Simulation summary

TaZrW₂C₄ (P2/m) by HSE06 -> electronic DOS in a window of about ±0.2 eV centered on the Fermi energy 0.264 states/eV per atom
Fe4Co2PtNi3 (Amm2), at 12 GPa by r2SCAN -> electronic DOS in a window of about ±0.2 eV centered on the Fermi energy 0.638 states/eV per atom, spin polarisation in the vicinity of the Fermi level -60.86 %, largest single-site spin moment (m_max) 2.994 Bohr magnetons
Hg2Zn2S3Te (P4mm) by PBEsol -> electronic DOS in a window of about ±0.2 eV centered on the Fermi energy 0.162 states/eV per atom
Sr2IrPt3In4 (P-4m2), at 1.5 GPa by LDA -> electronic DOS in a window of about ±0.2 eV centered on the Fermi energy 0.492 states/eV per atom
Nb2PtPd3 (Pmm2), +1.5% biaxial strain in the (100) plane by LDA -> electronic DOS in a window of about ±0.2 eV centered on the Fermi energy 0.623 states/eV per atom
GaCoF₆ (R3̄) by BEEF-vdW (remark: doubtful: the average over energy may be far from the value at the Fermi level itself, and can even change the other way) -> electronic DOS in a window of about ±0.2 eV centered on the Fermi energy 0.656 states/eV per atom
NiPtCuAl₃ (Pmm2), P = 2.5 GPa by PBEsol -> electronic DOS in a window of about ±0.2 eV centered on the Fermi energy 0.425 states/eV per atom
MnFe₃Co₂Ni₄ (Pmm2) by HSE03 -> electronic DOS in a window of about ±0.2 eV centered on the Fermi energy 0.418 states/eV per atom, spin polarisation in the vicinity of the Fermi level -48.04 %, largest single-site spin moment (m_max) 3.826 Bohr magnetons
TaNi₄Al₃ (P4/mmm) by WC -> electronic DOS in a window of about ±0.2 eV centered on the Fermi energy 0.643 states/eV per atom
Cs₃FeSe₄ (I4/mmm) by PBEsol+SOC (remark: not the ground state) -> electronic DOS in a window of about ±0.2 eV centered on the Fermi energy 0.775 states/eV per atom, largest single-site spin moment (m_max) 2.801 Bohr magnetons, largest magnitude of the atomic orbital moment μL 0.072 Bohr magnetons
Zn₃CuS₄ (P4̄3m), +1% uniaxial strain parallel to [111] by HSE06 -> electronic DOS in a window of about ±0.2 eV centered on the Fermi energy 0.452 states/eV per atom
NiAg₂Sn₄ (C2/m) by optPBE-vdW -> electronic DOS in a window of about ±0.2 eV centered on the Fermi energy 0.419 states/eV per atom
Sc₂TiC₂ (C2/m) by PBEsol -> electronic DOS in a window of about ±0.2 eV centered on the Fermi energy 0.454 states/eV per atom
In3Ga2N4As (I-4m2) by MGGAC -> electronic DOS in a window of about ±0.2 eV centered on the Fermi energy 0.097 states/eV per atom
C40 NbSi₂ by PBEsol -> electronic DOS in a window of about ±0.2 eV centered on the Fermi energy 0.391 states/eV per atom
BaCaNi₂Si₂ (P4mm) by LDA -> electronic DOS in a window of about ±0.2 eV centered on the Fermi energy 0.671 states/eV per atom